Calculated properties

Q: What does BEEF-vdW on rev-vdW-DF2 geometries give for an ordered monolayer of the phosphonic acid C8H19O3P (R-PO(OH)2 → RPO3H* + ½ H2, R = octyl) on unmodified molybdenum (110) (4.77 molecules/nm², 1 per cell) (remark: this kind of calculation missed its lab check; such changes were mostly too negative)?
A: The work function shift ΔΦ on coating is -2.58 eV.

Task: estimate the ωB97M-V//r2SCAN+rVV10 result for BMe3 adsorbed on α-cristobalite SiO2(101) with 2.4 OSiMe3 and 2.4 OH per nm² (intact molecule, surface coverage 0.61 nm^-2) (remark: not checked against measurements; one of several forms of this termination).
Answer: energy of adsorption, negative when adsorption is favorable -0.48 eV

Task: estimate the LAK ΔSCF on r2SCAN geometries result for a Ga atom (neighbours O at 1.86, 1.86 and 1.89 Å; H at 1.57 Å; nearest metal In at 2.97 Å; 1.57 Å from the defect) at an O vacancy holding one H (charge +1; as H on metal; the missing O was bonded to 2 In and 1 Ga; nearest metals Ga at 1.7 Å, In at 2.1 Å, Zn at 3.3 Å, In at 3.4 Å and In at 3.6 Å) in reduced-density amorphous InGaZnO4 (ρ = 4.75 g cm⁻³) (remark: not checked against measurements; a learned potential made the glass; includes a lasting rearrangement of the glass; without the cell's charged background, about 0.2 eV higher per unit of positive charge).
Answer: EB(Ga 2p) − ⟨EB(Ga 2p, defect-free film)⟩ -0.09 eV

Q: What does transition-state theory on rev-vdW-DF2//r2SCAN+rVV10 give for the reaction pyridine → C5H4N* + H* (by C-H scission) on Cu2O(100) surface bearing 5.6 bridging OH groups per nm², representing the native oxide of copper (1.43 nm² slab cell, gas phase at 10 Pa) (remark: this method missed its lab check on sticking probabilities; a by-product's leaving isn't counted; the product can fall back, so it assumes a further step that takes 1 s)?
A: The log₁₀ of the net reaction rate per surface site (s⁻¹) at 150 °C, side reactions ignored is -10.3, the log₁₀ of the net reaction rate per surface site (s⁻¹) at 250 °C, side reactions ignored is -9.6, the log₁₀ of the net reaction rate per surface site (s⁻¹) at 350 °C, side reactions ignored is -9.9 and the log₁₀ of the net reaction rate per surface site (s⁻¹) at 450 °C, side reactions ignored is -10.2.

Task: estimate the HSE06 ΔSCF on r2SCAN+rVV10 geometries result for an S atom (in C2H5S; bonded to C, and to Al of the surface; accepting 2 H bonds from O) of the adsorbed product of the step OH* + EtSH → SEt* + H2O on hydroxylated α-Al2O3(0001), with 15.3 bridging OH per nm² (coverage 0.73 per nm²) (remark: not checked against measurements; the product may have lower forms).
Answer: S 2p3/2 XPS chemical shift with respect to gaseous ethanethiol (S bonded to H and C) -3.88 eV

Task: estimate the scalar-relativistic ωB97M-V result for an isolated pair of neutral Mn and Ni atoms (lowest electronic state found, relative to the separate atoms) (remark: not checked against measurements).
Answer: interaction energy ΔE_int at 0.6 Å 583.5 eV, interaction energy ΔE_int at 0.7 Å 321.5 eV, interaction energy ΔE_int at 0.8 Å 187.2 eV, interaction energy ΔE_int at 0.9 Å 111.2 eV, interaction energy ΔE_int at 1 Å 66.38 eV and interaction energy ΔE_int at 1.1 Å 40.13 eV

Q: What does optB88-vdW//rev-vdW-DF2 give for Ta(NH3)I* → Ta(NH2)I* + H* on the N-terminated ε-TaN(10-11) surface (remark: this method puts whole depositions too far uphill)?
A: The energy of reaction with all species adsorbed separately is -1.47 eV.

Task: estimate the ωB97M-V//r2SCAN+rVV10 result for the etch step (*Si)2(*SiH)GeH + H2O(g) → (*Si)2GeH(OH) + *SiH2 (H2O breaking the Ge-Si dimer bond) on (100)-(2×1) Si0.5Ge0.5 with one H on each dimer atom (initial bond lengths at one Ge site: Ge–H 1.54 Å, Ge–Si 2.40, 2.41, 2.44 Å, cell area 1.22 nm²) (remark: r2SCAN+rVV10 missed its lab check on barriers; one random arrangement of the alloy).
Answer: intrinsic activation energy (relative to the adsorbed reactant) 1.76 eV, transition-state energy vs. reactants at infinite separation 1.49 eV, backward reaction barrier 1.54 eV and overall barrier (largest rise from any state to a later one) 1.76 eV

Q: What does r2SCAN+rVV10 give for Ti(NMe2)4 adsorbed on bare Co(0001) (intact molecule, surface coverage 0.68 nm^-2)?
A: The net QTAIM charge of the adsorbate is -0.13 e, the ΔΦ_ads is -1.49 eV and the size of the Hirshfeld-partitioned spin moment on the adsorbed species is 0.36 μ_B.

Q: What does RPBE ΔSCF on r2SCAN+rVV10 geometries give for a surface Cu atom (bonded to 9 Cu, and to Cl and Zr of the adsorbate; 0.1 Å above the adsorbate-free surface's top heavy atom; one of 4 alike) beside intact adsorbed ZrCl4 on Cu(111) (clean surface) (surface concentration Γ = 1.14 nm⁻²) (remark: its lab check passed, but had no case like this)?
A: The Cu 2p3/2 core-level binding energy (CLBE, Fermi-level reference, aligned to one measured peak) is 932.58 eV and the Cu 2p3/2 BE shift from the substrate signal is -0.23 eV.

Q: What does ωB97X-D3(BJ) give for the reactant complex of the gas-phase ligand exchange SiH3N(CH3)2 + Al(CH3)3 → SiH2(CH3)(N(CH3)2) + AlH(CH3)2 (singlet)?
A: The Si-H internuclear distance for the bond broken in going from reactants to products is 1.48 angstrom, the Mayer bond order of the Si–H bond broken in the reaction is 0.96, the Al-C internuclear distance for the bond broken in going from reactants to products is 1.98 angstrom, the Mayer bond order of the Al–C bond broken in the reaction is 1.03, the Si-C bond distance (bond that forms during the reaction) is 3.30 angstrom and the Mayer bond order of the Si–C bond formed in the reaction is 0.04.

Task: estimate the r2SCAN-D4//ωB97X-D3(BJ) result for the gas-phase dissociative electron attachment e⁻ + GeH2(OMe)2 → GeH2(OMe) + OCH3⁻ (remark: not checked against measurements).
Answer: thermochemical reaction threshold ΔE(0 K) 2.21 eV